Calculated properties

dichromium nitride (Cr2N) in P-31m; DFT-PBEsol; a-axis lattice constant: 4.721 Å; c lattice constant: 4.355 Å [measured: a = 4.796, c = 4.47 Å (hexagonal)]
h-yttrium manganite in P63cm; PBE0; a-axis lattice constant: 6.124 Å; c lattice constant: 11.385 Å [measured: a = 6.148, c = 11.44 Å (hexagonal)]